DFT results

| Formula | System | Functional | Shortest bond length between an N atom of the adsorbate and an Ge atom of the surface [Å] | Largest change in tungsten-nitrogen bond length on adsorption [Å] | Largest change in carbon-nitrogen bond length on adsorption [Å] |
|---|---|---|---|---|---|
| W(NtBu)2(NMe2)2 adsorbed on bare Ge(100), with buckled dimers (p(2×2)) | intact molecule, surface coverage 0.39 nm^-2 | r2SCAN+rVV10 | 2.05 | 0.165 | 0.031 |